AMSET without the carriers' screening of phonons (r2SCAN's bands fitted to HSE06's, with spin-orbit coupling) predicts that monoclinic ordered ZnSiSb0.5P1.5 [#5] has a hole mobility at p = 10¹⁹ cm⁻³ and 600 K (AMSET) of 71 cm² V⁻¹ s⁻¹.
AMSET without the carriers' screening of phonons (r2SCAN's bands fitted to HSE06's, with spin-orbit coupling) gives rhombohedral SnP2Se3S3 [#146] a hole mobility at p = 10¹⁹ cm⁻³ and 600 K (AMSET) of 6 cm² V⁻¹ s⁻¹.